Calculations on GaB5N3As3 in Cm with r²SCAN yield a theoretical band-gap energy of 0.00 eV.